ScSi (Cmcm), (131) surface, outer planes as cut: Sc/Sc/Si2/Sc at depths of 0.0/1.4/1.7/2.1 Å, axes: 4.0 × 9.9 × 3.7 Å | RPBE//rev-vdW-DF2 (remark: not checked against measurements) | work function φ 2.77 eV
conversion of cyclo[C(CH₃)CH₂CH₂CH₂CH₂]* to cyclo[C(CH₃)CH₂CH₂CH₂CH]* + H* over PtSi(011) (Si-terminated, axes chosen so that b < a < c) | RPBE//rev-vdW-DF2 (remark: not checked against measurements) | reaction energy with each species adsorbed separately -0.32 eV
Ba3Sn5 (Cmcm), r2SCAN structure, axes b < a < c | PBEsol | product of bulk resistivity and electron mean free path for current along a, with constant mean free path 49.8 ×10⁻¹⁶ Ω m² | resistivity–mean free path product for transport along b, constant-λ approximation 36.3 ×10⁻¹⁶ Ω m² | resistivity–mean free path product for transport along c, constant-λ approximation 34.7 ×10⁻¹⁶ Ω m² | product of bulk resistivity and electron mean free path ρ0λ (constant λ, conductivity averaged over directions) 39.3 ×10⁻¹⁶ Ω m²
Mo3Al (Pm-3n), free-standing 0.79 nm diameter [100] nanowire, 16 atoms per repeat, as Al4Mo12, 300 K, current along the wire | PBEsol on rescaled r2SCAN geometries (remark: not checked against measurements) | ballistic conductance Gb 6.89 G₀ | G_ballistic/A 1.10 ×10¹⁵ S/m² | ballistic conductance per area normalized to the bulk value 1.98 | conductivity relative to bulk at the same constant relaxation time 1.52 | majority-spin fraction of the ballistic conductance 58 %
gas-phase ion-pair formation e⁻ + CF3CH=CF2 → CF2=CH⁻ + CF3⁺ + e⁻, parent molecule: 1,1,3,3,3-pentafluoropropene | r2SCAN-D4//ωB97X-D3(BJ) (remark: not checked against measurements) | thermochemical threshold at 0 K 11.84 eV
ZrO₂ (polar orthorhombic, Pca2_1) co-doped with La on 3.12% and Gd on 3.12% of cation sites, with charge-compensating vacancies on 1.56% of the O sublattice, fully relaxed, one Zr₃₀LaGdO₆₃ special quasirandom structure (SQS), single-domain, x_1 along the long axis and x_3 along P, with P referenced to fluorite | LDA (remark: not checked against measurements) | piezoelectric charge coefficient (d33) -4.2 pm/V | piezoelectric charge coefficient (d31) 0.2 pm/V | piezoelectric charge coefficient (d32) -3.8 pm/V | piezoelectric charge coefficient (d15) -1.6 pm/V | piezoelectric charge coefficient (d24) 9.1 pm/V | effective piezoelectric coefficient d33,f of a clamped film along c -5.42 pm/V
solution-phase equilibrium [Te(OH)₃(H₂O)₂]⁺ ⇄ [TeO(OH)₂(H₂O)₂] + H⁺ (solvent: water) | PBE0-D3(BJ)/SMD//B3LYP-D4 with 12 explicit outer waters (remark: the same calculation in ωB97M-V/SMD missed its lab check; the method's mean absolute error on like measurements is 2.2 log units) | pKa (25 °C) -0.4
amorphous oxide of In and Zn in the atomic ratio 1:3, O atom (neighbours Zn at 1.92 Å (which has 3 O), Zn at 1.93 Å (4 O), Zn at 2.01 Å (4 O), In at 2.13 Å (6 O); 2.42 Å from the defect) with the most spin in its sphere at interstitial H (charge 0; as H on metal; nearest metals Zn at 1.6 Å, Zn at 1.7 Å, Zn at 2.8 Å, In at 2.9 Å and Zn at 3.4 Å) | HSE06 on r2SCAN geometries (remark: a learned potential made the glass; the structure isn't a minimum in HSE06; this form is never the stable one in HSE06) | contact hyperfine parameter for O-17 -28.9 MHz | principal value of A(¹⁷O) with the smallest magnitude 4.9 MHz | ¹⁷O hyperfine tensor eigenvalue of second-largest magnitude 5.6 MHz | largest-magnitude principal value of the ¹⁷O hyperfine tensor -97.2 MHz
SiHI adsorbed on Si-terminated CoSi2(111) | optB88-vdW//rev-vdW-DF2 (remark: the same calculation in rev-vdW-DF2 missed its lab check) | formation energy E_f with respect to gaseous SiH₄, HI and H₂ -1.67 eV
Se(CF₃) + H⁺ + 2e⁻ channel in the electron ionization of gas-phase SeH(CF₃) | CCSD(T)//ωB97X-D3(BJ) (remark: not checked against measurements) | thermochemical threshold at 0 K 16.90 eV
pristine TiC(100), reaction MoCl5 → MoCl4* + Cl*, 10 Pa gas pressure, 1.21 nm² cell | transition-state theory on rev-vdW-DF2//r2SCAN+rVV10 (remark: this method missed its lab check on sticking probabilities) | activation energy for reaction out of the adsorbed state from the Arrhenius equation at 250 °C 1.00 eV | common logarithm of the forward reaction rate coefficient (per second, from the adsorbed state) at 250 °C 3.3 | base-10 logarithm of the reverse rate coefficient in s⁻¹ at 250 °C 0.7 | log10 of the forward rate per site in s⁻¹ at 250 °C, ignoring the reverse reaction 3.3
w-AlN with 6.25% Hf and 2.08% compensating vacancies on the cation sublattice, (0001)-oriented film at 0% biaxial strain, single Al₄₄Hf₃N₄₈ special quasirandom structure | HSE06 on r2SCAN+rVV10 geometries (remark: this method missed its lab check) | calculated VBM–CBM gap (counting any defect levels) 3.91 eV
hydrolytic cleavage of the gallium–arsenic bond of the GaAs model compound Ga(OH)₂(H₂O)-AsH₂ by H₃O⁺ in aqueous acid, no further explicit waters, etchant at 1 mol/L, hydrolysis | PBE0-D3(BJ)/SMD//B3LYP-D4 (remark: this method missed its lab check; the metal has fewer neighbors than in many solids, so may react far more easily than its film; the metal may hold too few waters; with so few waters the separated reactants lie too high, so the etchant seems too reactive; ωB97M-V's barriers on metals are below measured ones) | Gibbs free energy barrier at 25 °C (largest rise from the reactants or any preceding minimum) 69.5 kJ mol⁻¹ | log10 of the pseudo-first-order Eyring rate constant per bond in s⁻¹ at 25 °C and 1 mol/L etchant 0.6
monoclinic indium gallium zinc oxide (P2/m), Sn_Ga–N_O, cation-ordered structure, lowest-energy configuration for each charge state | HSE06 (remark: not checked against measurements) | charge-state +1 relaxation volume, Fermi level pinned to the valence band edge 11.9 Å^3 | relaxation volume at charge +1, Fermi level at the bottom of the conduction band 15.6 Å^3
bare TiN(100), tricarbonyl(2,3-dimethylbutadiene)ruthenium adsorbed on a full inhibitor layer of acetic acid (bound by AcOH → C2H3O2* + ½ H2; 5.6 per nm²), less one molecule per cell,, 1.78 nm² cell, gas at 10 Pa | transition-state theory on optB88-vdW//r2SCAN+rVV10 (remark: not checked against measurements; with estimated vibrations) | log10 θ_mol,eq (fractional, non-reactive) at 250 °C -3.3
halite-structured GaN with a cation-site Zn occupancy of 12.5% and compensating nitrogen vacancies making up 4.17% of the N sublattice, zero pressure, one Ga₄₂Zn₆N₄₆ SQS | r2SCAN+rVV10 | average AIM (Bader) charge of Ga 1.72 e | average AIM (Bader) charge of Zn 1.20 e | average AIM (Bader) charge of N -1.73 e